## Cu5Ni in P4/mmm
MACE-MPA-0 (machine-learned potential) results
formation energy from the elements: 0.00 eV per atom

## SnGeS2Se2, nanosheet, -2% uniaxial strain along the shortest lattice vector
DFT (PBEsol) results
electron affinity (EA): 5.52 eV

## SrLi4N2 in I4_1/amd, -1.5% isotropic strain within the (001) plane
PBEsol+D3(BJ) results
remark: doubtful
hole effective mass (harmonic mean over directions): 3.863 mₑ

## Ga5In2As7 in R3m, -1% isotropic strain within the (0001) plane
DFT (PBE) results
lattice parameter a: 4.116 Å
unit-cell parameter c: 71.70 Å
density: 5.223 g/cm3
mean nearest-neighbor separation: 2.506 Å
minimum first-shell coordination distance d_min of Ga: 2.479 Å
longest Ga bond length in the first coordination shell: 2.511 Å

## delta′-NbN in P63/mmc
DFT (PBEsol) results
lowest optical phonon frequency at Γ (imaginary shown as negative): 207.4 cm^-1

## Eu2STe in R-3m
DFT (PBEsol) results
formation energy from the elements: -1.95 eV per atom

## In2GaAlAs3P in Cm, +2.4% biaxial strain in the (001) plane
PET-OMat-S (machine-learned potential) results
atomic volume: 26.5 A^3/atom

## sellaite (MgF2)
hybrid DFT (HSE06) results
theoretical band gap Eg: 9.15 eV
experiment: band gap 12.2 eV